Within r²SCAN+U+rVV10, MoO(PO4) (P4/n) (at 300 K) is found to have a frequency below which heat is carried in 100 nm grains (50%) of 98 cm-1 and a frequency below which heat is carried in 100 nm grains (90%) of 343 cm-1.
Within DFT-r2SCAN, NaEr(SO4)2 (P21/m) is found to have an electronic permittivity of 2.59, an ionic permittivity of 4.53, a refractive index of 1.61, a birefringence of 0.063, a reflectance below the gap of 0.055 and an electronic polarisability of 12.4 Å³ per formula unit.
Within DFT-r2SCAN, Sr2Cu(PO4)2 (C2/m) (at 600 K) is found to have a cubic forces at classical thermal displacements percent of harmonic of 20, a four phonon percent of heat carrying phonons scattering of 23 and a tunnelling percent of conductivity of 24.
Within DFT-r2SCAN, Ba3In2(PO4)4 (P21/c) (at 600 K) is found to have a frequency below which heat is carried in 100 nm grains (50%) of 42 cm-1 and a frequency below which heat is carried in 100 nm grains (90%) of 207 cm-1.
Y3Au3Sb4 (I-43d) was studied in DFT-r2SCAN (remark: signs depend on the cell's orientation), where its piezoelectric stress coefficient (e14) equals -0.94 C/m².
Within HSE06 with spin–orbit coupling, holes in Ag2CuPS4 (I-4) is found to have a Seebeck coefficient at 600 K (doping 1e+18 per cm³) of 764 μV/K, a Seebeck coefficient at 600 K (doping 1e+19 per cm³) of 566 μV/K, a Seebeck coefficient at 600 K (doping 1e+20 per cm³) of 370 μV/K and a Seebeck coefficient at 600 K (doping 1e+21 per cm³) of 191 μV/K.
Within DFT-r2SCAN, alumotantite (AlTaO4) (at 600 K) is found to have a median free path (heat carriers) of 15 nm, a median speed (heat carriers) of 3.3 km/s and a median lifetime (heat carriers) of 4.4 ps.
LiBaAs (P-6m2) (at 300 K) was studied in r²SCAN+rVV10, where its median free path (heat carriers) equals 20 nm, its median speed (heat carriers) equals 2.0 km/s and its median lifetime (heat carriers) equals 10 ps.